Within PET-OMat-S (machine-learned potential), Nb3V2Cr (Cmmm, No. 65) is found to have a Debye temperature from elastic constants of 186.2 K.

Ga3AlP2N2 (Cmm2, No. 35) was studied in r2SCAN meta-GGA, where its Debye temperature from elastic constants equals 541.7 K.

Within DFT (PBEsol), Ti2Pt2GeSi (P-4m2, No. 115) is found to have a Debye temperature from elastic constants of 349.0 K.

Within DFT (PBEsol), BaMgPtO3 (C2/m, No. 12) is found to have a Debye temperature from elastic constants of 325.4 K.

Within r2SCAN meta-GGA, CoAsTe (Pmn2_1, No. 31) is found to have a Debye temperature from elastic constants of 404.0 K.

YScSbAsO8 (I-4m2, No. 119) was studied in DFT (PBEsol), where its Debye temperature from elastic constants equals 482.9 K.

WNi3 (I4/mmm, No. 139) was studied in GAM, where its Debye temperature from elastic constants equals 433.8 K.

Within DFT (PBEsol), Fr2PbCl4 (I4/mmm, No. 139) is found to have a Debye temperature from elastic constants of 117.4 K.

B3As2Sb (P3m1, No. 156) was studied in r2SCAN meta-GGA, where its Debye temperature from elastic constants equals 600.7 K.

Pb2MgS3 (P-3m1, No. 164) was studied in rev-vdW-DF2, where its Debye temperature from elastic constants equals 262.5 K.

Within DFT (PBEsol), PbSnSTe (P2/m, No. 10) is found to have a Debye temperature from elastic constants of 220.0 K.

Within WC, K3F2Cl (P-3m1) is found to have a Debye temperature from elastic constants of 297.8 K.

BaLa3 (P4/mmm, No. 123) was studied in DFT (PBEsol), where its Debye temperature from elastic constants equals 151.6 K.

KNbS2 (P-6m2) was studied in DFT (PBEsol), where its Debye temperature from elastic constants equals 421.4 K.

Na2HgGeSSe3 (Cm, No. 8) was studied in DFT (PBEsol), where its Debye temperature from elastic constants equals 160.1 K.

HfZnNi (I4mm, No. 107) was studied in DFT (PBEsol), where its Debye temperature from elastic constants equals 252.5 K.

Within PET-OMAD-S (machine-learned potential), InGa2Al3P6 (Pmm2, No. 25) is found to have a Debye temperature from elastic constants of 410.7 K.

Na2YAgI5Br (P1) was studied in r2SCAN meta-GGA, where its Debye temperature from elastic constants equals 110.2 K.

LaCu3 (R-3m) was studied in DFT (PBEsol), where its Debye temperature from elastic constants equals 255.0 K.

ZrHfZn (I4mm, No. 107) was studied in DFT-LDA, where its Debye temperature from elastic constants equals 255.8 K.

Within DFT (PBEsol), Pt3S2Se2Te2 (Cm, No. 8) is found to have a Debye temperature from elastic constants of 238.2 K.

Within DFT (PBEsol), CdAt2 (I-42d, No. 122) is found to have a Debye temperature from elastic constants of 81.10 K.

Within DFT-LDA, SnGe3Si6 (I-4m2) is found to have a Debye temperature from elastic constants of 456.1 K.

Ti4MoWAl6 (C2/m, No. 12) was studied in HSE06 hybrid DFT, where its Debye temperature from elastic constants equals 469.4 K.